compound; space group; system; theory; photodetector bandwidth [GHz]; QE at 266 nm [%]; bandwidth-efficiency product (BEP) [GHz]; saturation current density J_sat [A/cm²]
spinel MgIn2O4; Fd-3m; wavelength: 266, thickness: 1200, diameter: 40, bias: 3, gap: HSE06, bands: semilocal; a photodiode's simulation (drift-diffusion, with HSE06's gap and AMSET on r2SCAN's bands); 21.45; 100; 21.45; 2222.4